DFT results

Calculations on CaHfAs2 (R-3m) with rev-vdW-DF2 (remark: without LO-TO splitting) yield a maximum zone-center phonon frequency (no LO-TO splitting) of 220 cm^-1. Calculations on InGa$_{2}$AlSb$_{4}$ (R3m) with DFT (PBEsol) (remark: without LO-TO splitting) yield a maximum zone-center phonon frequency (no LO-TO splitting) of 315 cm^-1.